formula & space group & case & functional & calculated band gap [eV] \\
\hline
rhombohedral Au$_{2}$Sn$_{3}$ & R$\bar{3}$c & (10$\bar{1}$0) face, t$_{film}$ = 8.4 Å & HISS & 0.00 \\